Simulation summary

Ga₂MgN₄Pb in I4̄2m; DD-r²SCANH with spin-orbit coupling; DD-r²SCANH direct–fundamental gap difference Eg,dir − Eg 0.00 eV
ISSc in Pmmn; DD-r²SCANH with spin-orbit coupling; DD-r²SCANH direct–fundamental gap difference Eg,dir − Eg 0.14 eV
O₁₀SnTi₄ in P1̄; DD-r²SCANH with spin-orbit coupling; DD-r²SCANH direct–fundamental gap difference Eg,dir − Eg 0.00 eV
perovskite GaNdO₃; DD-r²SCANH (remark: 4f levels left out); DD-r²SCANH direct–fundamental gap difference Eg,dir − Eg 0.07 eV
alpha-cristobalite O₂Si in P4₁2₁2; DD-r²SCANH; DD-r²SCANH direct–fundamental gap difference Eg,dir − Eg 0.00 eV
Bi₄O₇ in P1̄; DD-r²SCANH with spin-orbit coupling; DD-r²SCANH direct–fundamental gap difference Eg,dir − Eg 0.09 eV
AsBiS₃ in Pna2₁; DD-r²SCANH with spin-orbit coupling; DD-r²SCANH direct–fundamental gap difference Eg,dir − Eg 0.07 eV
Ca₂MgO₃ in P3̄m1; DD-r²SCANH; DD-r²SCANH direct–fundamental gap difference Eg,dir − Eg 0.35 eV
LiO₈Pa₃ in Pm3̄m; DD-r²SCANH with spin-orbit coupling; DD-r²SCANH direct–fundamental gap difference Eg,dir − Eg 0.09 eV
scheelite O₄ScV; DD-r²SCANH; DD-r²SCANH direct–fundamental gap difference Eg,dir − Eg 0.00 eV
Ag₃O₄V in C2/c; DD-r²SCANH with spin-orbit coupling; DD-r²SCANH direct–fundamental gap difference Eg,dir − Eg 0.43 eV
CaC2O4 in Pmna; DD-r²SCANH; DD-r²SCANH direct–fundamental gap difference Eg,dir − Eg 0.07 eV
BiO₉Ta₃ in P2₁/m; DD-r²SCANH with spin-orbit coupling; DD-r²SCANH direct–fundamental gap difference Eg,dir − Eg 0.00 eV
Lu(ClO₄)₃·3H₂O in P1̄; DD-r²SCANH with spin-orbit coupling; DD-r²SCANH direct–fundamental gap difference Eg,dir − Eg 0.03 eV
stannite-type CuInSe₄Zn₂; DD-r²SCANH with spin-orbit coupling; DD-r²SCANH direct–fundamental gap difference Eg,dir − Eg 0.00 eV
alpha-AgS₂Sb in C2/c; DD-r²SCANH with spin-orbit coupling; DD-r²SCANH direct–fundamental gap difference Eg,dir − Eg 0.18 eV